DFT results

Calculations on hR24-WB3 with DFT-r2SCAN yield a first-neighbor distance r(B–B) of 1.71 Å and a NN W–B separation of 2.33 Å. With DFT-r2SCAN, we obtain for Ga1 Pd9 V2 (space group P4/mmm, tetragonal) an electric field gradient V_zz at V of -2.06 ×10²¹ V/m², a V quadrupolar asymmetry parameter η_Q of 0.00, a magnitude of e²qQ/h at the V site of 2.59 MHz, a position of the highest-frequency peak in the vanadium NQR spectrum of 0.554 MHz, an electric field gradient V_zz at Ga of 0.64 ×10²¹ V/m² and a Ga quadrupolar asymmetry parameter η_Q of 0.00. Calculations on B1 Co1 V1 (space group Pmma, orthorhombic) with DFT-r2SCAN yield a saturation magnetization of 0.63 T and a spin polarisation P(E_F) of 53 %. With DFT-r2SCAN, we obtain for As1 Ga2 Ti6 (space group P-62m, hexagonal) a PDOS(E_F) of titanium 3d orbitals per eV per atom of Ti of 1.01, a PDOS(E_F) of gallium 4s orbitals per eV per atom of Ga of 0.014, a PDOS(E_F) of gallium 4p orbitals per eV per atom of Ga of 0.15, a PDOS(E_F) of arsenic 4s orbitals per eV per atom of As of 0.020 and a PDOS(E_F) of arsenic 4p orbitals per eV per atom of As of 0.028. Calculations on Hf1 O9 Se3 (space group Cc, monoclinic) with DFT-r2SCAN yield an average volume per atom of 16 A^3/atom. Calculations on Er2 In1 Ru1 (space group P4/mmm, tetragonal) with DFT-r2SCAN yield a ρλ along the worst axis of 21.0 ×10⁻¹⁶ Ω m². With DFT-r2SCAN, we obtain for Hf2MoSb (space group P4/mmm) a net magnetic moment μ of 0.1 μB per atom. Calculations on the 119Sn Mössbauer spectrum of Ag2 Ca1 Se4 Sn1 (space group Imma, orthorhombic) with DFT-r2SCAN yield an isomeric shift of Sn referred to CaSnO3 or SnO2 of 2.05 mm/s, a Sn Mössbauer ΔE_Q of 0.43 mm/s, an electric field gradient V_zz at Sn of -5.21 ×10²¹ V/m² and a Sn quadrupolar asymmetry parameter η_Q of 0.01. Calculations on Rb2Zn(N3)4 (space group Pca21) with DFT-r2SCAN yield an electron effective mass m_n* (density of states) of 7.9 m_e, an electron effective density of states (Nc) at 300 K of 5.6e+20 cm⁻³, an energy offset of the second conduction band from the first of 0.00 eV, an effective hole mass of 25 m_e, a hole density-of-states effective mass of 14 m_e and a valence band effective density of states N_v at 300 K of 1.3e+21 cm⁻³. Calculations on Pd12 Si7 Y2 (space group P-3, trigonal) with DFT-r2SCAN yield an E_form of -0.8 eV per atom. With DFT-r2SCAN, we obtain for In2GaSn3 (space group Cmmm) a hyperbolic spectral bandwidth Δ(ħω) of 0.00 eV and an absorptive part ε_2 of the interband dielectric function averaged from 800 to 2500 nm of 84. Calculations on Cu1 In4 Ir1 Sr2 (space group Amm2, orthorhombic) with DFT-r2SCAN yield a ħω_p of 3.72 eV, an RMS Fermi velocity of 5.31 ×10⁵ m/s, a product of electrical resistivity ρ and carrier mean free path λ of 20.4 ×10⁻¹⁶ Ω m², a lowest plasma frequency ω_p of 3.15 eV, a maximum Drude plasma frequency of 4.20 eV and a product of bulk resistivity and mean free path (ρ_0λ) along the optimal axis of 16.6 ×10⁻¹⁶ Ω m². With r²SCAN+rVV10, we obtain for CsPbYCl6 (space group P312) a NN Y–Cl separation of 2.65 Å, a NN Pb–Cl separation of 2.88 Å and a NN Cs–Cl separation of 3.43 Å. Calculations on Sr8SnBi5 (space group I-4) with r²SCAN+rVV10 yield a N(E_F) with SOC of 0.51 per eV per atom. Calculations on Hf2ZrNi4Ge4 (space group Immm) with DFT-r2SCAN yield a N(E_F) with SOC of 0.27 per eV per atom. Calculations on Ca2 Cu1 O3 Sc1 Se1 (space group P4/nmm, tetragonal) with DFT-r2SCAN yield an average volume per atom of 15 A^3/atom. With DFT-r2SCAN, we obtain for ferroelectric LiNbO3 (space group R3c) a NN Nb–O separation of 1.88 Å and a NN Li–O separation of 2.05 Å. Calculations on Sc2SiSe (space group P4/mmm) with DFT-r2SCAN yield a ħω_p of 2.87 eV, an RMS Fermi velocity of 5.34 ×10⁵ m/s, a product of electrical resistivity ρ and carrier mean free path λ of 34.8 ×10⁻¹⁶ Ω m², a lowest plasma frequency ω_p of 2.72 eV, a maximum Drude plasma frequency of 3.15 eV and a product of bulk resistivity and mean free path (ρ_0λ) along the optimal axis of 33.2 ×10⁻¹⁶ Ω m². Calculations on Gd1 Ge1 Pd1 (space group Pmmn, orthorhombic) with DFT-r2SCAN yield an electronic density of states at the Fermi level N(E_F) of 0.31 per eV per atom. With DFT-r2SCAN, we obtain for Au1 La1 Pd1 (space group Cmcm, orthorhombic) an unscreened Drude plasma frequency ħω_p of 3.55 eV, a minimum unscreened plasma energy over polarizations of 3.33 eV, a lowest-energy plasmon of 10.89 eV, a percentage of solar radiation absorbed by an opaque slab of 49 %, a visible light transmission (VLT) through a 10 nm film of 34 % and a hyperbolic spectral bandwidth Δ(ħω) of 0.00 eV. Calculations on Br5 In1 Tl2 (space group I4mm, tetragonal) with r²SCAN+rVV10 yield a splitting of the top two valence bands of 0.00 eV. Calculations on Au2 P2 Se6 Tl2 (space group C2/m, monoclinic) with r²SCAN+rVV10 yield a mean Bader charge on thallium atoms of 0.62 e, a mean Bader charge on gold atoms of -0.02 e, a mean Bader charge on phosphorus atoms of 0.41 e and a mean Bader charge on selenium atoms of -0.34 e. Calculations on F6 K1 Ru1 (space group R-3m, rhombohedral) with DFT-r2SCAN yield a 3p orbital population per K atom (occupied states) of 6.0, a centre of gravity of the occupied K 3p states with respect to the top of the valence band of -10.04 eV, a 4d orbital population per Ru atom (occupied states) of 5.2, a centre of gravity of the occupied Ru 4d states with respect to the top of the valence band of -4.11 eV, a 2p orbital population per F atom (occupied states) of 5.5 and a centre of gravity of the occupied F 2p states with respect to the top of the valence band of -2.81 eV. With r²SCAN+rVV10, we obtain for Pu2 Sn1 Te6 Tl3 (space group C2/m, monoclinic) a mean energy of the filled tellurium 5p states measured from the Fermi level of -2.02 eV.